[HISS] scheelite LuNbO4 in I41/a, (001) surface, 5.4 Å film: calculated band gap = 6.74 eV
[r²SCAN+D3(BJ)] Sr3CaSe4 in Pm-3m, Ba substituting for Sr, 1 in 12: calculated widest gap near the Fermi level = 2.517 eV, calculated gap between filled and empty levels = 2.517 eV
[GGA-PBEsol] Au2Cu8Si in C2/m: volume = 12.5 Å³ per atom
[HSE] orthorhombic perovskite calcium hafnium sulfide(100) slab, 13.9 Å thick film: calculated smallest direct gap = 2.803 eV
[GGA-PBEsol] NiCu3 in P4/mmm: density of states within about 0.4 eV of the Fermi level = 0.761 states/eV per atom
[r²SCAN] Ti8Co3Ni in C2/m: mean distance from Co to its 8 nearest neighbours = 2.595 Å, mean distance from Ni to its 8 nearest neighbours = 2.608 Å
[r²SCAN] L12 TaCo3 in Pm-3m: lattice constant a = 3.602 Å [expt.: a = 3.647 Å (α, fcc)]
[PET-OMAD-S (machine-learned potential)] V5Rh4Pd in P4/mmm: elastic constant C44 = 119.0 GPa, Poisson's ratio (Hill average) = 0.310
[GGA-PBEsol] Y4Pd2Ag in R-3m: elastic constant C33 = 97.85 GPa, elastic constant C44 = 32.37 GPa, Poisson's ratio (Hill average) = 0.366, longitudinal speed of sound in a polycrystal = 3.919 km/s, transverse speed of sound in a polycrystal = 1.803 km/s, elastic Debye temperature = 210.2 K
[HSE] AgCdGaTe3 in Cm, (010) surface, 6.7 Å film: surface energy = 0.23 J/m²
[DFT-LDA] MgY2Sc, (110) film, about 7 Å thick: work function = 3.30 eV
[GGA-PBEsol] WAu4 in I4/m (remark: doubtful: two programs disagree under PBEsol): refractive index at 589 nm = 3.779, refractive index at 193 nm = 1.387, extinction coefficient at 193 nm = 2.102
[r²SCAN] V2WB6 in P6/mmm, (10-10) surface, 9.0 Å film: work function = 5.29 eV
[DFT-LDA] HfTi2C(100) slab in Cmmm, 11.4 Å thick film: density of states within about 0.2 eV of the Fermi level = 1.069 states/eV per atom
[BEEF-vdW] CaLaFe2O6 in R32, neutral La_Ca center, calculated in a cell of 40 atoms: density of states within about 0.4 eV of the Fermi level = 0.506 states/eV per atom, spin polarisation near the Fermi level = -59.89 %, net spin moment of the cell = 25.76 μB, largest spin moment on one atom = 2.812 μB
[GAM] FePt2Ni in P4mm, neutral Vac_Pt center (next to 4 Ni and 8 Pt), calculated in a cell of 32 atoms: density of states within about 0.4 eV of the Fermi level = 1.011 states/eV per atom, spin polarisation near the Fermi level = -53.20 %, net spin moment of the cell = 34.38 μB, largest spin moment on one atom = 3.103 μB
[HISS] Cu5Sb, thin (010)-oriented layer, thickness ≈ 8 Å: calculated band gap = 0.00 eV
[GGA-PBEsol] Ti4PtZn in P4/mmm: volume = 15.6 Å³ per atom
[TM] Ti2As in P31m, neutral Vac_Ti center (12-fold site), calculated in a cell of 54 atoms: density of states within about 0.4 eV of the Fermi level = 0.779 states/eV per atom
[PET-OMAD-S (machine-learned potential)] TiCoSn in Pnma, Cd_Sn center, 1 of 8 replaced: substitution energy = 1.23 eV
[SevenNet-0 (machine-learned potential)] LiTaO2 in P63/mmc: lowest optical phonon at the zone centre (negative if imaginary) = 43.34 cm⁻¹
[BEEF-vdW] Ga4N2PAs in Pm: density of states within about 0.4 eV of the Fermi level = 0.091 states/eV per atom
[GGA-PBEsol] RuCo2Ni in P-6m2: lowest optical phonon at the zone centre (negative if imaginary) = 124.0 cm⁻¹
[DFT-LDA] V2Al3 in C2/m, Ge_Al center (14-fold site), x_Ge = 11.1% (remark: doubtful: the average over energy may be far from the value at the Fermi level itself, and can even change the other way): density of states within about 0.4 eV of the Fermi level = 0.514 states/eV per atom